Relaxed structures from a DFT study of Cr on Mo's site beside an adatom of H in free-standing monolayer 2H-MoSe2

They can include metastable forms and reference structures, such as a clean host or a free molecule. Learned potentials proposed many of the starting structures, and made any amorphous part.

A slab (CrHMo35Se72, net moment 3 μB), relaxed in r2SCAN+rVV10:
109
Lattice="19.822 0 0 -9.911 17.1663 0 0 0 19" pbc="T T F"
Se -0.011 2.029 7.607
Se 6.589 1.895 7.749
Se 9.894 1.905 7.714
Se 13.196 1.908 7.692
Se 16.497 1.929 7.668
Se -1.667 4.828 7.673
Se 1.666 4.78 7.721
Se 4.951 4.751 7.734
Se 8.249 4.761 7.724
Se 11.549 4.77 7.707
Se 14.852 4.786 7.69
Se 0.006 7.647 7.704
Se 3.31 7.63 7.718
Se 6.608 7.622 7.726
Se 9.908 7.629 7.726
Se 13.207 7.636 7.714
Se -3.307 7.652 7.7
Se -4.95 10.493 7.732
Se -1.65 10.501 7.716
Se 1.656 10.495 7.712
Se 4.961 10.483 7.72
Se 8.274 10.489 7.739
Se 11.57 10.491 7.75
Se 3.303 13.349 7.709
Se 6.6 13.328 7.703
Se -0.003 13.353 7.717
Se -1.663 16.209 7.73
Se 1.64 16.21 7.703
Se 4.938 16.209 7.686
Se 8.234 16.189 7.695
Se 3.299 1.848 7.779
Se -6.59 13.342 7.779
Se -3.311 13.357 7.756
Se 9.953 13.36 7.797
Se -4.983 16.201 7.794
Se -8.363 16.224 8.043
Cr 19.586 0.3 9.215
Mo 16.491 0.021 9.325
Mo -1.683 2.924 9.316
Mo 14.853 2.872 9.337
Mo -3.314 5.744 9.348
Mo 13.206 -0.001 9.351
Mo 1.644 2.874 9.378
Mo 4.943 2.859 9.411
Mo 8.255 2.857 9.385
Mo 11.555 2.86 9.36
Mo -0.008 5.74 9.356
Mo 3.308 5.731 9.382
Mo 6.603 5.716 9.385
Mo 9.905 5.716 9.375
Mo 13.207 5.722 9.36
Mo -4.952 8.577 9.374
Mo -1.649 8.59 9.365
Mo 1.656 8.589 9.37
Mo 4.956 8.58 9.38
Mo 8.256 8.575 9.387
Mo 11.564 8.574 9.388
Mo -6.585 11.417 9.416
Mo -3.291 11.435 9.392
Mo 0.007 11.446 9.374
Mo 3.307 11.445 9.371
Mo 6.606 11.44 9.383
Mo 9.918 11.426 9.417
Mo -4.944 14.287 9.447
Mo -1.638 14.304 9.391
Mo 1.654 14.308 9.366
Mo 4.959 14.306 9.36
Mo 8.22 14.251 9.383
Mo -3.29 17.155 9.412
Mo 0.002 17.164 9.373
Mo -8.173 14.187 9.525
Mo -6.552 17.164 9.514
Se 8.281 16.221 10.949
Se -0.048 1.944 10.983
Se 9.919 1.906 11.03
Se 13.217 1.91 11.006
Se 16.512 1.928 10.982
Se -1.67 4.792 11.006
Se 1.637 4.787 11.025
Se 8.26 4.765 11.039
Se 11.564 4.762 11.022
Se 14.863 4.768 11.005
Se -3.298 7.627 11.023
Se 0 7.635 11.022
Se 3.3 7.636 11.037
Se 6.602 7.624 11.041
Se 9.908 7.615 11.04
Se 13.22 7.612 11.032
Se -1.633 10.481 11.037
Se 1.658 10.493 11.03
Se 4.95 10.488 11.036
Se 0.021 13.348 11.036
Se 6.576 13.344 11.046
Se 3.308 13.359 11.021
Se 1.663 16.215 11.023
Se 4.962 16.229 11.005
Se 3.283 1.941 11.088
Se 6.615 1.913 11.056
Se 4.951 4.779 11.051
Se -4.925 10.452 11.053
Se 8.246 10.473 11.052
Se 11.569 10.458 11.065
Se -6.517 13.243 11.147
Se -3.26 13.33 11.065
Se 9.872 13.328 11.088
Se -4.868 16.198 11.119
Se -1.619 16.209 11.051
H -9.278 16.659 11.138
Se -7.956 16.01 11.393

A slab (CrHMo35Se72, charge +1), relaxed in r2SCAN+rVV10:
109
Lattice="19.822 0 0 -9.911 17.1663 0 0 0 19" pbc="T T F"
Se 3.311 1.911 7.206
Se 6.61 1.908 7.199
Se 9.909 1.908 7.197
Se 13.209 1.909 7.209
Se 16.508 1.918 7.202
Se -1.649 4.765 7.204
Se 1.654 4.77 7.198
Se 4.958 4.769 7.199
Se 8.259 4.767 7.197
Se 11.56 4.768 7.198
Se 14.862 4.772 7.201
Se -3.304 7.627 7.2
Se 0.001 7.627 7.2
Se 3.304 7.627 7.199
Se 6.608 7.626 7.197
Se 9.91 7.626 7.198
Se 13.214 7.628 7.198
Se -4.957 10.49 7.2
Se -1.652 10.49 7.199
Se 1.653 10.49 7.199
Se 4.955 10.484 7.201
Se 8.259 10.484 7.209
Se 11.565 10.484 7.201
Se 6.601 13.337 7.198
Se 9.916 13.335 7.202
Se -6.608 13.355 7.204
Se -3.305 13.352 7.2
Se 0.001 13.352 7.199
Se 3.308 13.353 7.211
Se -4.952 16.212 7.198
Se -1.653 16.213 7.199
Se 1.646 16.214 7.201
Se 4.94 16.213 7.198
Se 0.012 1.873 7.253
Se -8.281 16.239 7.253
Se 8.307 16.239 7.334
Cr 0.086 0.049 8.888
Mo 3.33 0.006 8.869
Mo 6.609 0.001 8.858
Mo 9.908 0.003 8.858
Mo 16.43 0.042 8.878
Mo 1.671 2.879 8.869
Mo 4.963 2.865 8.86
Mo 8.26 2.861 8.857
Mo 11.556 2.863 8.859
Mo 14.861 2.873 8.867
Mo 18.16 2.866 8.869
Mo 0.004 5.72 8.861
Mo 3.306 5.721 8.858
Mo 6.608 5.721 8.857
Mo 9.91 5.721 8.856
Mo 13.211 5.723 8.858
Mo 16.516 5.72 8.861
Mo -1.652 8.581 8.857
Mo 1.653 8.582 8.857
Mo 4.957 8.577 8.858
Mo 8.258 8.575 8.859
Mo 11.563 8.578 8.858
Mo 14.865 8.582 8.857
Mo -3.305 11.444 8.857
Mo 0.001 11.444 8.857
Mo 3.306 11.438 8.86
Mo 6.599 11.437 8.867
Mo 9.919 11.432 8.867
Mo 13.213 11.442 8.861
Mo 8.252 14.207 8.878
Mo -4.955 14.308 8.861
Mo -1.651 14.306 8.857
Mo 1.648 14.309 8.86
Mo 4.967 14.311 8.868
Mo 11.563 14.293 8.869
Mo 3.294 17.162 8.867
Se 8.31 16.241 10.32
Se 0.019 1.899 10.498
Se 3.321 1.916 10.526
Se 6.613 1.908 10.517
Se 9.906 1.909 10.518
Se 13.201 1.914 10.519
Se 16.5 1.937 10.539
Se -1.649 4.774 10.523
Se 1.658 4.781 10.526
Se 4.96 4.772 10.517
Se 8.259 4.768 10.515
Se 11.558 4.77 10.517
Se 14.858 4.781 10.521
Se -3.304 7.63 10.516
Se 0 7.631 10.516
Se 3.304 7.628 10.516
Se 6.607 7.623 10.518
Se 9.911 7.623 10.517
Se 13.214 7.628 10.516
Se -4.954 10.488 10.516
Se -1.652 10.49 10.514
Se 1.65 10.488 10.516
Se 4.949 10.476 10.521
Se 8.259 10.474 10.519
Se 11.571 10.476 10.521
Se -6.6 13.349 10.523
Se -3.301 13.35 10.516
Se -0.002 13.35 10.516
Se 3.3 13.349 10.515
Se 6.588 13.323 10.543
Se 9.928 13.319 10.539
Se -8.256 16.232 10.499
Se -4.941 16.21 10.526
Se -1.652 16.212 10.516
Se 1.637 16.212 10.521
Se 4.921 16.209 10.543
H 8.314 16.243 11.803

A slab (CrHMo35Se72, charge +1), relaxed in r2SCAN+rVV10:
109
Lattice="19.822 0 0 -9.911 17.1663 0 0 0 19" pbc="T T F"
Se 6.609 1.908 7.747
Se 4.957 4.769 7.748
Se 8.26 4.767 7.745
Se 3.307 7.627 7.749
Se 6.608 7.628 7.747
Se 9.91 7.627 7.746
Se 13.215 7.626 7.747
Se -4.958 10.491 7.748
Se -1.65 10.489 7.747
Se -3.305 13.353 7.749
Se -4.958 16.213 7.746
Se -1.65 16.214 7.748
Se 0.002 1.857 7.828
Se 3.305 1.911 7.755
Se 9.915 1.908 7.751
Se 13.222 1.903 7.772
Se 16.523 1.891 7.809
Se -1.645 4.759 7.763
Se 1.652 4.765 7.753
Se 11.564 4.764 7.751
Se 14.869 4.762 7.762
Se -3.302 7.623 7.752
Se 0.003 7.626 7.751
Se 1.656 10.489 7.751
Se 4.961 10.49 7.758
Se 8.256 10.489 7.758
Se 11.561 10.49 7.75
Se -6.614 13.359 7.753
Se 0.005 13.353 7.752
Se 3.311 13.351 7.768
Se 6.608 13.356 7.778
Se 9.903 13.352 7.771
Se -8.308 16.244 7.823
Se 1.661 16.215 7.765
Se 4.973 16.213 7.807
Se 8.301 16.235 7.871
Mo 3.327 0.01 9.418
Mo 6.607 0.001 9.406
Mo 9.909 0.003 9.411
Mo 13.209 0.002 9.44
Mo -1.649 2.873 9.443
Mo 1.67 2.874 9.426
Mo 4.961 2.864 9.409
Mo 8.261 2.861 9.405
Mo 11.561 2.861 9.417
Mo 14.858 2.869 9.438
Mo -3.3 5.721 9.418
Mo 0.006 5.722 9.416
Mo 3.307 5.72 9.409
Mo 6.61 5.721 9.405
Mo 9.911 5.721 9.405
Mo 13.212 5.724 9.41
Mo -4.956 8.582 9.405
Mo -1.65 8.582 9.407
Mo 1.655 8.581 9.407
Mo 4.959 8.578 9.409
Mo 8.259 8.578 9.408
Mo 11.563 8.579 9.405
Mo -6.609 11.446 9.408
Mo -3.304 11.443 9.404
Mo 0.001 11.443 9.407
Mo 3.305 11.437 9.416
Mo 6.608 11.44 9.426
Mo 9.912 11.433 9.417
Mo -4.957 14.308 9.409
Mo -1.651 14.307 9.406
Mo 1.651 14.304 9.419
Mo 4.956 14.293 9.444
Mo 11.565 14.29 9.426
Cr 0.01 0.016 9.459
Mo 8.254 14.268 9.456
Mo 6.603 17.163 9.5
Se -8.259 16.235 11.048
Se 0.023 1.885 11.061
Se 3.322 1.914 11.079
Se 6.613 1.908 11.065
Se 9.904 1.91 11.07
Se 13.197 1.918 11.092
Se 16.511 1.988 11.113
Se -1.64 4.79 11.087
Se 1.66 4.779 11.08
Se 4.962 4.771 11.066
Se 8.26 4.768 11.063
Se 11.558 4.774 11.068
Se 14.858 4.792 11.08
Se -3.303 7.636 11.067
Se 0.003 7.635 11.067
Se 3.306 7.627 11.066
Se 6.609 7.623 11.066
Se 9.913 7.625 11.064
Se 13.214 7.632 11.065
Se -4.954 10.49 11.063
Se -1.653 10.49 11.063
Se 1.648 10.484 11.068
Se 4.953 10.476 11.075
Se 8.262 10.473 11.075
Se 11.57 10.479 11.068
Se -6.597 13.349 11.076
Se -0.007 13.347 11.068
Se 3.287 13.331 11.083
Se 6.597 13.324 11.109
Se 9.932 13.314 11.094
Se -3.302 13.35 11.063
Se -4.945 16.21 11.074
Se -1.656 16.213 11.065
Se 1.629 16.209 11.08
Se 4.881 16.171 11.119
Se 8.455 16.152 11.13
H 6.954 16.942 11.255

A slab (CrHMo35Se72, charge +1), relaxed in r2SCAN+rVV10:
109
Lattice="19.822 0 0 -9.911 17.1663 0 0 0 19" pbc="T T F"
Se 3.297 1.902 7.816
Se 6.6 1.911 7.793
Se 9.905 1.912 7.779
Se 13.21 1.911 7.782
Se 16.516 1.909 7.798
Se -1.653 4.763 7.789
Se 1.647 4.759 7.797
Se 4.951 4.766 7.792
Se 8.254 4.771 7.782
Se 11.557 4.771 7.778
Se 14.861 4.77 7.782
Se -3.309 7.628 7.78
Se -0.003 7.625 7.786
Se 3.302 7.626 7.786
Se 6.605 7.631 7.783
Se 9.906 7.632 7.782
Se 13.207 7.632 7.779
Se -4.964 10.493 7.784
Se -1.658 10.492 7.78
Se 1.65 10.491 7.781
Se 4.957 10.493 7.786
Se 8.259 10.495 7.792
Se 11.556 10.494 7.793
Se -6.62 13.36 7.805
Se -3.316 13.358 7.793
Se -0.005 13.355 7.78
Se 3.305 13.356 7.785
Se 6.612 13.36 7.797
Se 9.912 13.36 7.816
Se -4.969 16.218 7.805
Se -1.659 16.218 7.784
Se 1.65 16.217 7.78
Se 4.959 16.215 7.788
Se -0.004 1.847 7.885
Se -8.308 16.24 7.918
Se 8.309 16.246 7.885
Mo 9.909 0.005 9.438
Mo 13.21 0.004 9.442
Mo 8.258 2.865 9.442
Mo 11.557 2.865 9.437
Mo 14.856 2.866 9.447
Mo 6.605 5.725 9.444
Mo 9.907 5.724 9.438
Mo 13.208 5.725 9.437
Mo 16.512 5.723 9.442
Mo -1.658 8.584 9.438
Mo 1.649 8.584 9.44
Mo 4.954 8.584 9.442
Mo 8.255 8.583 9.444
Mo 11.558 8.582 9.442
Mo 14.86 8.582 9.438
Mo -3.309 11.444 9.442
Mo -0.004 11.446 9.437
Mo 3.301 11.445 9.44
Mo -1.654 14.309 9.442
Mo 1.648 14.309 9.438
Mo 3.333 0.015 9.496
Mo 6.609 0.004 9.453
Mo 16.489 0.012 9.468
Cr 19.818 0.002 9.527
Mo 1.661 2.874 9.477
Mo 4.955 2.866 9.461
Mo 18.145 2.88 9.469
Mo -0.005 5.721 9.45
Mo 3.301 5.722 9.45
Mo 6.605 11.446 9.45
Mo 9.906 11.441 9.461
Mo 13.211 11.44 9.453
Mo -4.962 14.309 9.462
Mo 4.954 14.31 9.45
Mo 8.252 14.29 9.476
Mo 11.564 14.272 9.496
Se -0.019 1.942 11.106
Se 3.317 1.932 11.141
Se 6.618 1.915 11.11
Se 9.91 1.911 11.098
Se 13.201 1.912 11.1
Se 16.491 1.923 11.124
Se -1.665 4.792 11.116
Se 1.649 4.789 11.121
Se 4.959 4.781 11.109
Se 8.259 4.773 11.1
Se 11.557 4.771 11.096
Se 14.854 4.777 11.1
Se -3.31 7.633 11.097
Se -0.005 7.637 11.099
Se 3.301 7.636 11.101
Se 6.604 7.631 11.102
Se 9.907 7.626 11.1
Se 13.21 7.628 11.098
Se -4.953 10.481 11.102
Se -1.654 10.491 11.096
Se 1.647 10.493 11.096
Se 4.948 10.489 11.101
Se 8.25 10.48 11.109
Se 11.562 10.477 11.11
Se -6.585 13.319 11.134
Se -3.297 13.347 11.104
Se 6.587 13.343 11.121
Se 9.896 13.327 11.141
Se -0.001 13.352 11.096
Se 3.294 13.352 11.099
Se -4.917 16.209 11.134
Se -1.642 16.215 11.101
Se 1.645 16.216 11.096
Se 4.929 16.211 11.116
Se 8.22 16.211 11.106
Se -8.133 16.139 11.205
H -9.548 16.96 11.222

A slab (CrHMo35Se72, charge +1, net moment 2 μB), relaxed in r2SCAN+rVV10:
109
Lattice="19.822 0 0 -9.911 17.1663 0 0 0 19" pbc="T T F"
Se -0.001 1.942 7.197
Se 3.331 1.919 7.202
Se 6.626 1.908 7.231
Se 1.659 4.789 7.223
Se 4.967 4.782 7.23
Se 8.27 4.772 7.245
Se -0.004 7.633 7.244
Se 3.308 7.64 7.24
Se -3.302 13.344 7.245
Se -8.231 16.191 7.189
Se -4.935 16.204 7.224
Se -1.64 16.209 7.242
Se 9.921 1.908 7.251
Se 13.224 1.905 7.279
Se 16.512 1.863 7.309
Se -1.663 4.769 7.251
Se 11.568 4.765 7.262
Se 14.863 4.757 7.268
Se -3.309 7.624 7.259
Se 6.615 7.635 7.252
Se 9.913 7.631 7.26
Se 13.213 7.626 7.262
Se -4.962 10.486 7.259
Se -1.652 10.489 7.251
Se 1.655 10.493 7.255
Se 4.96 10.496 7.263
Se 8.262 10.494 7.278
Se 11.554 10.489 7.269
Se -6.616 13.342 7.255
Se 0.005 13.351 7.254
Se 3.316 13.357 7.28
Se 6.616 13.361 7.309
Se 9.872 13.357 7.307
Se 1.661 16.211 7.266
Se 4.969 16.209 7.309
Se 8.308 16.237 7.449
Cr 0.194 0.096 8.746
Mo 3.318 0.015 8.861
Mo 6.615 0 8.891
Mo 9.91 0.001 8.911
Mo 13.205 0 8.942
Mo -1.649 2.87 8.918
Mo 1.673 2.866 8.86
Mo 4.966 2.866 8.88
Mo 8.263 2.863 8.901
Mo 11.561 2.859 8.923
Mo 14.87 2.864 8.945
Mo 0.002 5.722 8.897
Mo 3.311 5.728 8.89
Mo 6.613 5.72 8.9
Mo 9.913 5.721 8.914
Mo 13.216 5.721 8.923
Mo 16.514 5.714 8.92
Mo -1.652 8.581 8.91
Mo 1.652 8.577 8.904
Mo 4.956 8.579 8.91
Mo 8.26 8.578 8.922
Mo 11.563 8.579 8.923
Mo 14.865 8.581 8.918
Mo -3.305 11.441 8.91
Mo -0.001 11.442 8.911
Mo 3.302 11.438 8.924
Mo 6.601 11.43 8.94
Mo 9.915 11.438 8.944
Mo 13.211 11.442 8.92
Mo -4.954 14.305 8.898
Mo -1.654 14.305 8.905
Mo 1.647 14.302 8.924
Mo 11.561 14.301 8.92
Mo 4.953 14.301 8.962
Mo 8.236 14.255 9.024
Mo 6.553 17.16 9.024
Se 0.017 1.852 10.482
Se 3.314 1.91 10.529
Se 6.606 1.908 10.549
Se 1.662 4.756 10.541
Se 4.957 4.765 10.549
Se -4.964 16.224 10.541
Se -8.3 16.255 10.49
Se 9.9 1.908 10.571
Se 13.202 1.917 10.595
Se 16.526 1.934 10.619
Se -1.639 4.777 10.572
Se 8.257 4.765 10.565
Se 11.558 4.769 10.578
Se 14.864 4.78 10.59
Se -3.3 7.629 10.573
Se 0.003 7.624 10.563
Se 3.302 7.62 10.562
Se 6.604 7.617 10.569
Se 9.911 7.621 10.579
Se 13.217 7.629 10.58
Se -4.953 10.491 10.575
Se -1.653 10.488 10.569
Se 1.644 10.478 10.57
Se 4.941 10.466 10.584
Se 8.26 10.47 10.594
Se 11.575 10.478 10.589
Se -0.013 13.347 10.572
Se 3.281 13.335 10.594
Se 6.567 13.29 10.633
Se 9.942 13.333 10.62
Se -6.597 13.359 10.571
Se -3.307 13.354 10.562
Se -1.661 16.213 10.562
Se 1.627 16.209 10.584
Se 4.885 16.201 10.635
Se 8.168 16.153 10.804
H 7.217 15.605 11.811

A slab (CrHMo35Se72, charge +1, net moment 2 μB), relaxed in r2SCAN+rVV10:
109
Lattice="19.822 0 0 -9.911 17.1663 0 0 0 19" pbc="T T F"
Se 0.004 1.937 7.633
Se 16.495 1.923 7.632
Se 4.932 16.207 7.647
Se 8.231 16.194 7.646
Se 3.314 1.862 7.745
Se 6.599 1.906 7.705
Se 9.9 1.91 7.672
Se 13.196 1.91 7.652
Se -1.655 4.786 7.652
Se 1.665 4.759 7.685
Se 4.958 4.757 7.696
Se 8.255 4.768 7.683
Se 11.552 4.775 7.666
Se 14.855 4.782 7.654
Se -3.307 7.639 7.664
Se 0.005 7.63 7.669
Se 3.31 7.623 7.681
Se 6.61 7.628 7.685
Se 9.91 7.635 7.685
Se 13.207 7.638 7.673
Se -4.961 10.499 7.69
Se -1.654 10.493 7.676
Se 1.653 10.488 7.673
Se 4.963 10.486 7.682
Se 8.273 10.496 7.694
Se 11.558 10.502 7.707
Se 3.302 13.345 7.666
Se 6.611 13.339 7.676
Se -6.608 13.366 7.741
Se -3.315 13.358 7.708
Se -0.004 13.35 7.675
Se 9.953 13.377 7.745
Se -4.969 16.212 7.742
Se -1.659 16.211 7.685
Se 1.639 16.21 7.66
Se -8.306 16.242 7.917
Cr 19.64 0.132 9.207
Mo 9.915 0.001 9.33
Mo 13.202 0.001 9.312
Mo 16.492 0.016 9.291
Mo 8.263 2.863 9.345
Mo 11.559 2.866 9.321
Mo 14.854 2.867 9.304
Mo 18.144 2.868 9.294
Mo -0.001 5.721 9.325
Mo 3.308 5.721 9.346
Mo 6.61 5.723 9.347
Mo 9.909 5.723 9.336
Mo 13.208 5.724 9.322
Mo 16.512 5.728 9.314
Mo -1.651 8.58 9.327
Mo 1.654 8.581 9.332
Mo 4.958 8.581 9.341
Mo 8.259 8.584 9.347
Mo 11.564 8.582 9.346
Mo 14.865 8.579 9.333
Mo -3.297 11.437 9.348
Mo 0.003 11.441 9.332
Mo 3.304 11.443 9.331
Mo 6.614 11.442 9.344
Mo -1.643 14.305 9.347
Mo 1.655 14.306 9.325
Mo 4.953 14.304 9.322
Mo 1.657 2.862 9.358
Mo 4.957 2.866 9.375
Mo -6.602 11.434 9.369
Mo 9.906 11.448 9.374
Mo -4.947 14.302 9.397
Mo 8.237 14.294 9.353
Mo -3.284 17.164 9.366
Mo 3.374 0.005 9.47
Mo -8.218 14.249 9.465
Se -0.021 1.888 10.944
Se 8.261 16.237 10.921
Se 6.628 1.917 11.018
Se 9.923 1.909 10.99
Se 13.212 1.909 10.971
Se 16.501 1.917 10.958
Se -1.663 4.762 10.969
Se 1.643 4.781 11
Se 4.961 4.785 11.016
Se 8.266 4.771 11.001
Se 11.565 4.767 10.986
Se 14.862 4.767 10.971
Se -3.301 7.621 10.984
Se -0.001 7.625 10.986
Se 3.301 7.633 10.999
Se 6.606 7.63 11.004
Se 9.912 7.623 11
Se 13.218 7.618 10.993
Se -4.938 10.464 11.007
Se -1.64 10.478 10.994
Se 1.654 10.489 10.99
Se 4.951 10.491 10.996
Se 8.249 10.481 11.016
Se 11.56 10.472 11.021
Se -3.27 13.333 11.02
Se 0.016 13.347 10.992
Se 6.581 13.348 11.002
Se 3.304 13.354 10.985
Se -1.617 16.21 11.008
Se 1.658 16.214 10.983
Se 4.948 16.225 10.968
Se 3.307 1.942 11.059
Se -6.545 13.276 11.077
Se 9.885 13.347 11.054
Se -4.854 16.202 11.075
H -9.206 16.782 11.246
Se -7.928 16.03 11.368

A slab (CrHMo35Se72, charge +1, net moment 4 μB), relaxed in r2SCAN+rVV10:
109
Lattice="19.822 0 0 -9.911 17.1663 0 0 0 19" pbc="T T F"
Se -8.114 16.14 7.122
Se 3.342 1.924 7.194
Se 6.635 1.913 7.23
Se -0.014 1.968 7.189
Se -1.672 4.791 7.239
Se 1.661 4.788 7.225
Se 4.969 4.787 7.234
Se 8.267 4.779 7.25
Se 3.309 7.64 7.249
Se -6.58 13.314 7.24
Se -3.281 13.335 7.242
Se -4.879 16.197 7.206
Se -1.623 16.204 7.241
Se 9.918 1.911 7.259
Se 13.201 1.902 7.289
Se 16.488 1.879 7.322
Se 11.558 4.771 7.267
Se 14.85 4.762 7.275
Se -3.313 7.628 7.26
Se 0 7.632 7.251
Se 6.612 7.642 7.259
Se 9.907 7.639 7.267
Se 13.206 7.632 7.263
Se -4.955 10.479 7.258
Se -1.646 10.483 7.255
Se 1.658 10.492 7.265
Se 4.959 10.499 7.281
Se 8.256 10.506 7.288
Se 11.546 10.497 7.268
Se 0.013 13.345 7.263
Se 3.312 13.355 7.302
Se 6.598 13.367 7.332
Se 9.865 13.388 7.312
Se 1.651 16.208 7.277
Se 4.934 16.209 7.323
Se 8.319 16.294 7.598
Cr 0.399 0.107 8.694
Mo -6.537 17.164 8.838
Mo 6.639 -0.001 8.888
Mo 9.905 0.001 8.92
Mo 1.681 2.863 8.853
Mo 4.971 2.865 8.876
Mo 8.262 2.869 8.905
Mo 11.55 2.867 8.932
Mo 18.132 2.912 8.908
Mo -0.002 5.715 8.898
Mo 3.309 5.726 8.895
Mo 6.612 5.727 8.907
Mo 9.907 5.728 8.92
Mo 13.204 5.731 8.927
Mo 16.511 5.724 8.921
Mo -1.654 8.579 8.914
Mo 1.654 8.578 8.913
Mo 4.955 8.578 8.922
Mo 8.256 8.588 8.931
Mo 11.56 8.589 8.925
Mo 14.861 8.58 8.92
Mo -3.298 11.437 8.911
Mo 0 11.437 8.921
Mo 3.298 11.435 8.941
Mo 13.214 11.435 8.917
Mo 9.913 11.455 8.946
Mo -8.21 14.295 8.892
Mo -4.933 14.3 8.888
Mo -1.646 14.302 8.909
Mo 1.642 14.303 8.941
Mo 13.177 -0.001 8.962
Mo 14.838 2.869 8.953
Mo 6.601 11.436 8.959
Mo 4.939 14.306 8.991
Mo 8.202 14.255 9.047
Mo 16.375 0.002 9.061
Se -0.017 1.836 10.456
Se 3.318 1.9 10.516
Se 6.607 1.909 10.549
Se 1.658 4.74 10.54
Se -8.22 16.232 10.473
Se -4.927 16.218 10.537
Se 9.892 1.913 10.578
Se 13.179 1.923 10.609
Se 16.503 1.971 10.624
Se -1.645 4.788 10.578
Se 4.957 4.761 10.551
Se 8.253 4.77 10.571
Se 11.55 4.779 10.585
Se 14.852 4.792 10.592
Se -3.305 7.631 10.577
Se 0.002 7.616 10.565
Se 3.299 7.613 10.571
Se 6.604 7.619 10.58
Se 9.909 7.629 10.583
Se 13.21 7.636 10.585
Se -4.95 10.489 10.575
Se -1.654 10.482 10.575
Se 1.639 10.472 10.585
Se 4.939 10.462 10.599
Se 8.267 10.479 10.604
Se 11.571 10.489 10.59
Se -6.574 13.349 10.56
Se -3.299 13.349 10.563
Se -0.016 13.341 10.583
Se 3.267 13.329 10.614
Se 9.954 13.363 10.611
Se -1.656 16.209 10.57
Se 1.604 16.209 10.603
Se 6.552 13.286 10.661
Se 4.831 16.2 10.683
Se 8.125 16.175 10.804
H 7.259 15.63 11.878

A slab (CrHMo35Se72, charge +1), relaxed in HSE06:
109
Lattice="19.6876 0 0 -9.8438 17.05 0 0 0 19" pbc="T T F"
Se 3.29 1.899 7.215
Se 6.567 1.896 7.204
Se 9.843 1.897 7.202
Se 13.12 1.896 7.214
Se 16.399 1.908 7.214
Se -1.638 4.745 7.208
Se 1.646 4.749 7.203
Se 4.926 4.739 7.204
Se 8.205 4.737 7.202
Se 11.483 4.737 7.203
Se 14.762 4.742 7.206
Se -3.281 7.579 7.204
Se 0.002 7.581 7.206
Se 3.283 7.579 7.203
Se 6.564 7.576 7.202
Se 9.844 7.576 7.203
Se 13.126 7.578 7.202
Se -4.92 10.419 7.204
Se -1.639 10.42 7.203
Se 1.642 10.42 7.203
Se 4.92 10.412 7.206
Se 8.203 10.414 7.214
Se 11.488 10.413 7.206
Se 6.549 13.241 7.201
Se 9.852 13.248 7.214
Se -6.553 13.258 7.208
Se -3.278 13.261 7.206
Se 0.002 13.262 7.203
Se 3.284 13.262 7.216
Se -4.908 16.1 7.203
Se -1.638 16.103 7.203
Se 1.633 16.104 7.206
Se 4.898 16.101 7.201
Se 0.013 1.889 7.251
Se -8.201 16.116 7.25
Se 8.236 16.121 7.341
Mo 3.325 0.003 8.87
Mo 6.571 0.001 8.857
Mo 9.841 0.004 8.856
Mo 16.302 0.034 8.879
Cr 0.099 0.056 8.895
Mo 4.933 2.848 8.859
Mo 8.206 2.843 8.854
Mo 11.479 2.844 8.857
Mo -1.65 2.869 8.869
Mo 1.665 2.877 8.87
Mo 14.759 2.857 8.865
Mo -3.284 5.688 8.859
Mo 0.004 5.689 8.86
Mo 3.286 5.689 8.857
Mo 6.565 5.685 8.854
Mo 9.844 5.683 8.854
Mo 13.123 5.687 8.855
Mo -4.922 8.525 8.855
Mo -1.64 8.527 8.855
Mo 1.643 8.527 8.855
Mo 4.924 8.521 8.856
Mo 8.203 8.518 8.857
Mo 11.486 8.521 8.855
Mo -6.56 11.362 8.859
Mo -3.279 11.366 8.855
Mo 0.002 11.368 8.855
Mo 3.282 11.36 8.858
Mo 6.551 11.358 8.865
Mo 9.854 11.353 8.865
Mo 8.18 14.1 8.879
Mo -8.184 14.186 8.87
Mo -4.915 14.209 8.86
Mo -1.637 14.209 8.855
Mo 1.636 14.212 8.858
Mo 4.93 14.213 8.868
Mo 3.268 17.044 8.865
Se 8.235 16.121 10.325
Se 0.022 1.919 10.507
Se 3.301 1.906 10.516
Se 6.572 1.897 10.508
Se 9.841 1.897 10.508
Se 13.111 1.902 10.51
Se 16.389 1.929 10.527
Se 4.929 4.743 10.508
Se 8.205 4.737 10.505
Se 11.481 4.739 10.507
Se -1.639 4.757 10.518
Se 1.65 4.762 10.52
Se 14.758 4.752 10.513
Se -3.281 7.583 10.508
Se 0.002 7.586 10.508
Se 3.283 7.581 10.508
Se 6.564 7.573 10.508
Se 9.845 7.573 10.507
Se 13.126 7.578 10.507
Se -4.917 10.416 10.508
Se -1.638 10.42 10.506
Se 1.639 10.419 10.508
Se 4.913 10.404 10.513
Se 8.203 10.403 10.51
Se 11.494 10.404 10.513
Se 6.534 13.224 10.54
Se 9.865 13.228 10.527
Se -6.543 13.251 10.518
Se -3.273 13.258 10.508
Se -0.001 13.259 10.508
Se 3.275 13.257 10.507
Se -8.17 16.108 10.508
Se -4.894 16.098 10.52
Se -1.637 16.103 10.508
Se 1.623 16.102 10.513
Se 4.876 16.096 10.54
H 8.186 16.094 11.799
